Computed values

compound, space group, case, functional, remark, result
Pd6 Sb1 Sc1, P4/mmm, "As_Sb defect, sublattice concentration 1/4", r2SCAN+SOC, doubtful: it includes the strain energy of another functional's geometry, substitution energy 0.91 eV
Pu1 Ru1, Pm-3m, -, PBEsol+SOC, doubtful, net moment 1.94 μB per atom
B4 Nb3 (1 0 0) surface, Immm, 6.3 Å slab, r2SCAN, -, surface energy 3.33 J/m²
Ag4 Al1 Zn2, Cmmm, "Si_Al defect, sublattice concentration 1/4", PBEsol, doubtful, substitution energy 0.57 eV
As1 Mg1 P1 Si1, -, "slab cut parallel to the (010) plane, film thickness ca. 8 Å, Miller indices {110} referred to the underlying tetragonal lattice", r2SCAN, -, electron affinity 4.26 eV
pyrite-type RuO2, -, "S_O defect, sublattice concentration 1/32", r2SCAN+rVV10, -, substitution energy 2.55 eV
Pt5 Rh4, -, "slab cut parallel to the (110) plane, parent-cubic {100} orientation, thickness of about 12 Å, with replacement of the outermost platinum by palladium", HSE06, -, density of states within about 0.2 eV of the Fermi level 1.133 states/eV per atom
Cl6 Ge1 K1 V1, P312, -, PBEsol, -, lowest optical phonon at the zone centre (negative if imaginary) 34.20 cm⁻¹
D8m V5Si3 (1 0 1) surface, -, 6.3 Å slab, PBEsol, -, surface energy 2.66 J/m²
RuPt5, P4/mmm, -, PBEsol, without LO-TO splitting, top optical phonon 222 cm⁻¹
Ag1 Cu3 (1 1 0) surface, P4/mmm, 9.5 Å slab, r2SCAN+SOC, -, work function 4.44 eV
Br1 Cs2 I3 Sn1 (1 0 0) surface, Immm, 14.4 Å slab, HSE06, "doubtful: the k-mesh, or the interpolation on it, may be too coarse", surface energy 0.06 J/m²
ordered TiPtGe0.4Si0.6, Imm2, "Hf_Ti defect (site 1 of 3), sublattice concentration 1/10", HSE06, -, calculated widest gap near the Fermi level 1.696 eV; calculated gap between filled and empty levels 1.696 eV
Pb4Sn2Te3Se3, C2/m, -, HSE06, -, volume 31.1 Å³ per atom
HfSnGe2O8, C2/m, "N substituting for O (next to 1 Ge, 1 Hf and 1 Sn), 1 in 24", PBEsol, -, substitution energy 4.79 eV
half-Heusler ZrRuSb, -, "Pb_Sb defect, 25% Pb doping", PBEsol+DMFT, -, largest lasting moment of a d shell in the paramagnet 0.154 μB; largest instantaneous moment of a d shell 1.454 μB